First-principles data

Y2IrNi3 (R-3m), neutral Ni-on-Y antisite, 24-atom cell, from the pure elements by DFT-HSE06 (remark: doubtful: it includes the strain energy of another functional's geometry) → defect formation energy 1.51 eV
C2ScTa (Pmmn), neutral v_C (next to 4 Sc and 2 Ta), 32-atom simulation cell, with respect to the elemental phases by DFT-PBEsol → defect formation energy 0.55 eV
Ca2Pd4AgSb3 (P-4m2), neutral Ag-on-Pd antisite (site 3 of 3), 30-atom cell, from the pure elements by DFT-r2SCAN → defect formation energy 0.94 eV
As2Cs3Na3 (R-3m), neutral v_Na, 32-atom simulation cell, with respect to the elemental phases by PET-OMat-S (machine-learned potential) → defect formation energy 0.88 eV
AlAs4Ga5P2 (P3m1), neutral v_Ga (site 2 of 5), 36-atom simulation cell, with respect to the elemental phases by DFT-PBEsol (remark: doubtful) → defect formation energy 3.95 eV
BrLa5Sn3 (P63/mcm), neutral Sn_Br, 36-atom simulation cell, with respect to the elemental phases by MACE-MPA-0 (machine-learned potential) → defect formation energy 2.51 eV
C4Hf2Nb3Ti3 (P3m1), neutral v_Ti (site 1 of 3), 48-atom simulation cell, with respect to the elemental phases by DFT-r2SCAN → defect formation energy 4.57 eV
Li2SrSnSe4 (I-42m), neutral Sr-on-Li antisite, 32-atom cell, from the pure elements by PET-MAD-S 1.6 (machine-learned potential) → defect formation energy -1.02 eV
Y2Ir4RhB4 (Fmmm), neutral Ir vacancy (site 2 of 2), 33-atom cell, from the pure elements by DFT-r2SCAN → defect formation energy 2.89 eV
HfNiRuSi2 (I-4m2), neutral Ru_Hf, 25-atom simulation cell, with respect to the elemental phases by DFT-r2SCAN → defect formation energy 2.97 eV
La3Rh8Sr (R3m), neutral v_Rh (site 4 of 4), 36-atom simulation cell, with respect to the elemental phases by DFT-r2SCAN → defect formation energy 1.86 eV
SrPdF6 (R-3), neutral Pd vacancy, 32-atom cell, from the pure elements by DFT-r2SCAN (remark: doubtful) → defect formation energy 10.43 eV
BiSbU (P4/nmm), neutral v_Bi, 24-atom simulation cell, with respect to the elemental phases by DFT-PBEsol → defect formation energy 1.24 eV
AlNNbTi (P-6m2), neutral Nb_Al (next to 6 Al and 6 Nb), 32-atom simulation cell, with respect to the elemental phases by DFT-r2SCAN → defect formation energy 0.98 eV
Cd6SSe7Zn2 (P3m1), neutral v_Se (site 4 of 7), 48-atom simulation cell, with respect to the elemental phases by DFT-HSE06 (remark: doubtful: it includes the strain energy of another functional's geometry) → defect formation energy 2.89 eV
MgScPd6 (P4/mmm), neutral Mg-on-Sc antisite, 32-atom cell, from the pure elements by vdW-DF3-opt1 (remark: doubtful: it includes the strain energy of another functional's geometry) → defect formation energy 1.68 eV
In4NP3 (Amm2), neutral P vacancy (site 2 of 2), 32-atom cell, from the pure elements by PET-OMat-S (machine-learned potential) → defect formation energy 1.23 eV
HfPt2S10Ta2 (P-1), neutral Pt_i, 30-atom simulation cell, with respect to the elemental phases by rVV10 → defect formation energy 1.03 eV
NbTi5O12 (C2/m), neutral H interstitial, 36-atom cell, from the pure elements by DFT-r2SCAN → defect formation energy 0.69 eV
PtSSe3Ta (P3m1), neutral H_i, 24-atom simulation cell, with respect to the elemental phases by OFR2 (remark: doubtful: it includes the strain energy of another functional's geometry) → defect formation energy 0.27 eV
S2TeZn3 (Imm2), neutral v_Zn (next to 3 S and 1 Te), 30-atom simulation cell, with respect to the elemental phases by r²SCAN+D3(BJ) → defect formation energy 3.27 eV
F6GaNiTl (P312), neutral O_i, 27-atom simulation cell, with respect to the elemental phases by r²SCAN+rVV10 → defect formation energy 2.09 eV
AsP2Y4 (P21/m), neutral As_P, 28-atom simulation cell, with respect to the elemental phases by DFT-HSE06 (remark: doubtful: it includes the strain energy of another functional's geometry) → defect formation energy 0.24 eV
Ba2InO6Pt (Fm-3m), neutral B_i, 30-atom simulation cell, with respect to the elemental phases by DFT-HSE06 (remark: doubtful: it includes the strain energy of another functional's geometry) → defect formation energy -3.34 eV